Simulation summary

[r²SCAN] LaSi2/GaSb(001): interface energy = -0.908 J/m²
[r²SCAN] PtSi/Si(110): interface energy = 0.776 J/m²